zinc-blende Ge0.5Si0.5 (space group No. 216), W at the Si position, ordered host lattice, charge-neutral defect with 2 unpaired electron spins, N_defect = 1 x 10^20 cm^-3; r²SCAN + T-matrix and Boltzmann transport (remark: this method missed its lab check; leaves out scattering by the defect's spin or reorientation; the real, disordered material conducts heat much less well); lattice thermal conductivity at 200 K: 48.5 W/(m K); lattice thermal conductivity at 400 K: 29.9 W/(m K); lattice thermal conductivity at 600 K: 23.0 W/(m K)
ligand redistribution CuI(g) + Zn(C2H5)2(g) → Cu(C2H5)(g) + Zn(C2H5)I(g); r²SCAN-D4//ωB97X-D3(BJ) (remark: not checked against measurements); reaction enthalpy at 298 K: -13.1 kJ/mol
titanium–zirconium neutral-atom pair in isolation, lowest unrestricted SCF solution located; scalar-relativistic r²SCAN; net number of unpaired spins (0.6 Å apart): 0.00; net number of unpaired spins (0.7 Å apart): 0.00; net number of unpaired spins (0.8 Å apart): 0.00; net number of unpaired spins (0.9 Å apart): 0.00; net number of unpaired spins (1 Å apart): 2; net number of unpaired spins (1.1 Å apart): 2
amorphous In-Ga oxide (In:Ga = 1:1), O atom (bonded to 2 In and 2 Ga; 3.32 Å from the defect) at interstitial H (charge +1; as a hydroxyl; nearest metals Ga at 2.4 Å, In at 2.7 Å, In at 2.8 Å, Ga at 3.1 Å and Ga at 3.3 Å); r2SCAN meta-GGA (remark: not checked against measurements; a learned potential made the glass; without the cell's charged background, about 0.2 eV higher per unit of positive charge; with the core hole its sign may differ); initial-state O 1s binding-energy shift (relative to its element's mean in the defect-free film): 0.06 eV; initial-state O 1s binding-energy shift (relative to the same atom without the defect): -0.04 eV
amorphous In-Ga-Zn oxide (In:Ga:Zn = 1:1:4), defect-free; HSE06 on r²SCAN geometries (remark: such values missed their lab check; a learned potential made the glass); mean size of the quadrupole coupling C_Q of ¹⁷O (mean over 4 quenched samples): 3.18 MHz; mean size of the quadrupole coupling C_Q of ¹⁷O (lowest of 4 quenched samples): 3.09 MHz; mean size of the quadrupole coupling C_Q of ¹⁷O (highest of 4 quenched samples): 3.24 MHz; scatter (1σ) of the mean size of the quadrupole coupling C_Q of ¹⁷O (over 4 quenched samples): 0.07 MHz; mean size of the quadrupole coupling C_Q of ⁶⁷Zn (mean over 4 quenched samples): 20.3 MHz; mean size of the quadrupole coupling C_Q of ⁶⁷Zn (lowest of 4 quenched samples): 18.8 MHz
wz-GaN:Mg,Si with 25% Mg and 25% Si as percentages of all cation sites, fully relaxed, single Ga24Mg12Si12N48 SQS, single domain; DFT-LDA (remark: the same calculation in r2SCAN+rVV10 missed its lab check); piezoelectric constant d33: 4.6 pm/V; piezoelectric constant d31: -2.1 pm/V; piezoelectric constant d15: -3.4 pm/V; piezoelectric constant d33,f of a clamped film (along c): 3.32 pm/V
wz-GaN:Ca,Ta with 33.3% Ca and 16.7% Ta as percentages of all cation sites, stress-free, Ga24Ca16Ta8N48 SQS supercell, one configuration; r2SCAN meta-GGA (remark: not checked against measurements); static permittivity perpendicular to c (at fixed strain): 12.54; static permittivity along c (at fixed strain): 15.49
monoclinic zirconia, interstitial H (H(i)) diffusion, path: the lowest for long-range travel within one plane, charge +1; r2SCAN meta-GGA (remark: not checked against measurements); migration barrier: 0.48 eV
amorphous oxide of Ga and Zn in the atomic ratio 1:2, O atom (bonded to 1 Ga and 2 Zn at 1.85 to 1.94 Å), melt-quench model no. 1, without defects; r2SCAN meta-GGA (remark: such values missed their lab check; a learned potential made the glass); quadrupole coupling C_Q of ¹⁷O: 4.95 MHz; field-gradient asymmetry η: 0.50
bare Co(0001), MoO2Cl2 adsorbed on a full inhibitor layer of acetylacetone (enol) (bound by Hacac → C5H7O2* + ½ H2; 2.7 per nm²), 1.47 nm² cell, gas at 10 Pa; transition-state theory on optB88-vdW//r²SCAN+rVV10 (remark: not checked against measurements; the adsorbed precursor is ionized, so this holds only at about one per cell; with estimated vibrations); log10 of the equilibrium fractional coverage by the intact molecule, ignoring reactions (400 °C): -8.8
amorphous InGaZnO4 of low density (4.75 g/cm³), O atom (bonded to 1 In, 1 Ga and 1 Zn at 1.85 to 2.08 Å), defect-free, quenched sample 4; HSE06 on r²SCAN geometries (remark: such values missed their lab check; a learned potential made the glass); quadrupole coupling C_Q of ¹⁷O: 5.50 MHz
aqueous-phase water attack that breaks the Si-N bond of the Si oxynitride model cluster Si(OSiH3)2(OH)-NHSiH3, associative mechanism, in pure water, 3 extra water molecules treated explicitly; ωB97M-V/SMD//B3LYP-D4 (remark: this method missed its lab check); Gibbs energy of the reactant complex relative to the separated reactants (25 °C): 11.5 kJ/mol; Gibbs energy of the first transition state relative to the separated reactants (Si-O forms, 25 °C): 48.6 kJ/mol; Gibbs energy of the first intermediate relative to the separated reactants (adduct, 25 °C): 47.8 kJ/mol; Gibbs energy of the second intermediate relative to the separated reactants (adduct, 25 °C): 83.1 kJ/mol; Gibbs energy of the third intermediate relative to the separated reactants (adduct, 25 °C): 22.3 kJ/mol; Gibbs energy of the product complex relative to the separated reactants (25 °C): -15.0 kJ/mol